DFT results

r²SCAN gives Ge₅Si₃Sn₂ (space group #5) a lattice parameter along the a axis of 12.85 Å, a cell length b of 5.770 Å, a cell length c of 9.087 Å and a lattice parameter β (conventional cell) of 134.7 °.
r²SCAN gives the point defect Ge_{As} (site 1 of 5) in As₅In₆Sb (space group #156) (1 in 15) a lattice parameter along the a axis of 4.349 Å, a cell length c of 21.63 Å, a mean distance between the dopant and its 4 nearest neighbours of 2.613 Å and a change in average atomic volume of -0.282 %.